Calculated properties

Task: estimate the r²SCAN result for CaCrF5 (No. 71).
Answer: maximum spin magnetic moment on a single atom 2.833 μ_B

Q: What does PET-OMAD-S (machine-learned potential) give for CdMgSe6Zn4 (No. 156)?
A: The elastic stiffness coefficient c44 is 17.18 GPa, the Poisson's ratio (Voigt–Reuss–Hill average) is 0.333, the longitudinal wave velocity of the polycrystalline aggregate is 4.082 km s⁻¹, the transverse sound velocity vt of the polycrystalline aggregate is 2.043 km s⁻¹ and the θD from elastic constants is 236.8 K.

Q: What does PBEsol+DMFT give for In2Nb3Zn (No. 123) (at 6 GPa)?
A: The calculated energy gap is 0.00 eV.

Q: What does rVV10 give for Pt2S3Se3Sn (No. 156)?
A: The lowest Γ-point phonon frequency excluding acoustic modes (imaginary reported as negative) is 23.45 1/cm.

Task: estimate the LDA result for MgAu2F12 (P-4m2) (at 2 GPa).
Answer: volume per atom 13.3 Å^3/atom

Q: What does optB88-vdW give for Bi (I4/mmm) (remark: doubtful)?
A: The bulk modulus is 49 GPa.
Experimentally, Bi (R-3m) has a bulk modulus of 31.6 GPa.

Q: What does MS2 give for TlSbF6 (thallium(I) hexafluoroantimonate) (No. 148)?
A: The volume per atom is 15.7 Å^3/atom.

Task: estimate the r²SCAN+SOC result for La3RhTe2 (No. 139).
Answer: ΔHf -1.45 eV per atom

Q: What does r²SCAN give for AgCHfNb (No. 10)?
A: The Ag-site bond length averaged over the 12 nearest neighbours is 3.101 Å.

Q: What does TASK give for BaO8V2Zr (No. 164)?
A: The average electron effective mass is 1.23 m_e.

Task: estimate the DD-r²SCANH result for O6Sr2TiZr (No. 123) (on the lattice of Ca2ZrTiO6).
Answer: calculated direct gap Eg,dir 4.260 eV

Q: What does HSE03 give for AgAuCu8 (No. 10)?
A: The calculated energy gap is 0.00 eV.